Computed values

formula, symmetry, method, result, experiment
Sc4B3Bi, "P-6m2, #187", r²SCAN, mass per unit volume 5.25 g/cc; decomposition energy ΔE_d (compound minus competing phases) 74 meV per atom; atomization energy per atom 5.30 eV/atom; electronic DOS g(E_F) 0.41 per eV per atom, -
CoTe, P63/mmc, r2SCAN+rVV10, mass per unit volume 8.45 g/cc; atomization energy per atom 3.81 eV/atom; electronic DOS g(E_F) 0.307 per eV per atom, density 8.77 g/cm³ (B8)
InGe2, R-3m, r²SCAN, mass per unit volume 5.81 g/cc; atomization energy per atom 3.37 eV/atom; electronic DOS g(E_F) 0.16 per eV per atom, -
LaAu3O6, "Pmmn, #59", r²SCAN, mass per unit volume 8.99 g/cc; atomization energy per atom 4.26 eV/atom, -